According to ωB97M-V//ωB97X-D3(BJ), gaseous Co(NH2)(iPr-amd) (name: amido(N,N'-diisopropylacetamidinato)cobalt) has a Co 3d share of the extra electron's orbital in the relaxed anion of 93 % and a root-mean-square radius of the extra electron's orbital in the relaxed anion of 0.9 Å.